| Formula | Space group | Case | Functional | Remark | Defect formation energy with EF halfway between the VBM and CBM [eV] |
|---|---|---|---|---|---|
| tetragonal Ga2TeS4 | I4/m | V_{Ga}, in the growth environment that most promotes this defect | r²SCAN+rVV10 with HSE06 band edges | further charges may be stable | -0.07 |
| YGG (Y3Ga5O12) | - | Sm_{Y}, in the growth environment that most promotes this defect | r²SCAN with HSE06 band edges | - | 0.10 |
| hexagonal ZnS | - | F_{S}, in the growth environment that most promotes this defect | r²SCAN with HSE06 band edges | further charges may be stable | 1.05 |
| β-GeSe2 | - | As_{Se}, 4e site, x = 0.43, y = 0.17, z = 0.4, in the growth limit that most favours the defect | r²SCAN+rVV10 with HSE06 band edges | - | 1.06 |
| orthorhombic MgSi2B12 | Pnma | C_{Si}, growth environment most conducive to this defect, lattice site 4c (0.08, 0.25, 0.87) | r²SCAN with HSE06 band edges | - | 1.76 |
| orthorhombic Ag2SnSeS2 | Cmc21 | Sb_{Sn}, in the growth environment that most promotes this defect | r²SCAN+rVV10 with HSE06 band edges | - | 0.63 |
| tetragonal Sr2TeF2 | I4/mmm | F_{Te}, in the growth environment that most promotes this defect | r²SCAN with HSE06 band edges | - | 0.47 |
| MgMoTeO6 | P21212 | interstitial O, in the growth that favours it most | r²SCAN+rVV10 with HSE06 band edges | - | 2.48 |
| orthorhombic In2AlN3 | Cmc21 | Si_{Al}, in equilibrium with the host's decomposition products | r²SCAN with HSE06 band edges | Its formation energy is below zero at every Fermi level, so either the crystal takes up this defect in bulk, or a competing phase that would limit it isn't listed | -1.14 |
| monoclinic AsSe2 | C2 | F_{Se}, growth environment most conducive to this defect, lattice site 4c (0.17, 0.79, 0.85) | r²SCAN+rVV10 with HSE06 band edges | further charges may be stable | 1.10 |
| triclinic C21H14BrClN2 | P-1 | V_{C}, 2i site, fractional coordinates 0.44, 0.21, 0.17, in equilibrium with the competing phases the host would decompose into | r²SCAN+rVV10 with HSE06 band edges | further charges may be stable | 0.87 |
| tetragonal SiS2 | - | V_{S}, in the growth environment that most promotes this defect | r²SCAN with HSE06 band edges | - | 1.41 |
| chalcopyrite CdSiAs2 | - | H_{i}, in the growth environment that most promotes this defect | r²SCAN with HSE06 band edges | - | 1.64 |
| Na2CuH3 | Cmce | Mg on Cu's site, in equilibrium with the phases into which the crystal would decompose | r²SCAN with HSE06 band edges | - | 1.10 |
| Be(H2PO2)2 | P41212 | interstitial H, in equilibrium with the phases into which the crystal would decompose | r²SCAN+rVV10 with HSE06 band edges | - | 1.57 |
| rhombohedral ScInS2 | R-3m | Sc_{In}, in the growth environment that most promotes this defect | r²SCAN with HSE06 band edges | further charges may be stable | 1.74 |
| CdIn4As4Se | R3m | Sn on In's site, site 3a at 0 0 0.4, in the growth that favours it most | r²SCAN+rVV10 with HSE06 band edges | Its formation energy is below zero at every Fermi level, so either the crystal takes up this defect in bulk, or a competing phase that would limit it isn't listed | -0.46 |
| orthorhombic Cd4SeS3 | Pmn21 | Ho_{Cd}, 2a site at x = 0, y = 0.16, z = 0, growth conditions giving the lowest defect formation energy | r²SCAN+rVV10 with HSE06 band edges | - | 0.34 |
| orthorhombic Sr2ZnP2 | Ibam | Al_{Zn}, in the growth environment that most promotes this defect | r²SCAN+rVV10 with HSE06 band edges | - | 0.10 |
| monoclinic Ba2Cu2Cd2S5 | C2/m | N_{S}, Wyckoff 4i, x = 0.13, y = 0, z = 0.44, growth conditions giving the defect its lowest formation energy | r²SCAN with HSE06 band edges | - | 3.26 |
| CaSiN2 | Pbca | interstitial H, in the growth that favours it most | r²SCAN with HSE06 band edges | - | 1.58 |
| cubic Cd8Te7Se | F-43m | Te_{Cd}, 16e site, x = 0.62, y = 0.62, z = 0.62, in the growth limit that most favours the defect | r²SCAN+rVV10 with HSE06 band edges | further charges may be stable | 1.31 |
| rhombohedral KLaTe2 | R-3m | K_{i}, in the growth environment that most promotes this defect | r²SCAN+rVV10 with HSE06 band edges | - | 0.50 |
| trirutile MgTa2O6 | - | Li_{Mg}, in the growth environment that most promotes this defect | r²SCAN with HSE06 band edges | further charges may be stable | 0.25 |
| Bi2O2(SeO4) | Ccce | O vacancy, site 16i at 0.16 0.18 0.41, in equilibrium with the phases into which the crystal would decompose | r²SCAN with HSE06 band edges | further charges may be stable | 0.23 |
| tetragonal Al2CS | I-42d | V_{Al}, in the growth environment that most promotes this defect | r²SCAN with HSE06 band edges | further charges may be stable | 4.96 |
| hexagonal Zr2N2Se | P63/mmc | Se_{i}, in the growth environment that most promotes this defect | r²SCAN with HSE06 band edges | further charges may be stable | 6.12 |
| trigonal MoSeS | P-3m1 | S_{i}, in the growth environment that most promotes this defect | r²SCAN+rVV10 with HSE06 band edges | further charges may be stable | 3.11 |
| CdI2-type HfSe2 | - | As_{Se}, in the growth environment that most promotes this defect | r²SCAN+rVV10 with HSE06 band edges | further charges may be stable | 1.01 |
| monoclinic Na2Cu4S3 | C2/m | V_{S}, Wyckoff 4i, x = 0.35, y = 0, z = 0.46, growth conditions giving the defect its lowest formation energy | r²SCAN with HSE06 band edges | further charges may be stable | 1.60 |
| triclinic AgZn3GaS5 | P1 | H_{i}, in the growth environment that most promotes this defect | r²SCAN with HSE06 band edges | - | 1.82 |
| barite (BaSO4) | - | V_{O}, Wyckoff position 8d at (0.08, 0.03, 0.81), chemical potential limit that minimizes the defect formation energy | r²SCAN with HSE06 band edges | - | 0.66 |